When an ordered monolayer of the thiol C8H18S (R-SH → RS* + H*, R = octyl, H* on a surface anion) on bare rutile TiO2(110) (surface density 3.49 molecules per nm², 2 in each cell) is calculated with rev-vdW-DF2 (remark: this kind of calculation missed its lab check; sensitive to the slab's thickness; such tilts were far too large; protons moved, so the layer isn't quite the equation's product), the average tail tilt angle from the surface normal is 55.5 deg.

When an ordered monolayer of the silanetriol C11H24O3Si (O-H* + R-Si(OH)3 → O-Si(OH)2R* + H2O, R = undec-10-enyl) on α-cristobalite SiO₂(101) surface with 4.9 single silanol groups per nm² (surface density 4.9 molecules per nm², 2 in each cell) is calculated with rev-vdW-DF2 (remark: this kind of calculation missed its lab check; such tilts were far too large; the silanes aren't cross-linked), the average tail tilt angle from the surface normal is 24.5 deg.